PET-OMAD-S (machine-learned potential) run on NaCa3Bi2H (sodium calcium bismuth hydride) in Immm, (100)-oriented surface, d_slab = 6.9 Å finished: surface energy = 0.80 J/m²
HSE run on Ta5WPt2 in P-4m2 finished: calculated band gap = 0.00 eV
GGA-PBEsol run on Yb2OS2(010) slab in P2_1/c, d_slab = 13.4 Å finished: surface energy = 1.26 J/m²
HSE12s run on Al5NP3As in Imm2, (100) surface, 3.8 Å film finished: electron affinity = 3.84 eV
HSE run on Cu3Au-type Pt3In, Sn dopant on a Pt site, 1/24 substitution (remark: doubtful) finished: substitution energy = -0.98 eV
GGA-PBEsol run on Co-Ga-Al compound Co5GaAl4 in P4/mmm finished: lowest optical phonon at the zone centre (negative if imaginary) = 101.4 cm⁻¹
r²SCAN run on Zr2Ta3Ge4 (zirconium tantalum germanide) in P2_1/c, Sc dopant on a Ta site (14-fold site), 1/12 substitution finished: density of states within about 0.4 eV of the Fermi level = 0.295 states/eV per atom
MACE-MPA-0 (machine-learned potential) run on HfPtSi (hafnium platinum silicide) in Pnma, Ir dopant on a Pt site, 1/8 substitution finished: substitution energy = 0.08 eV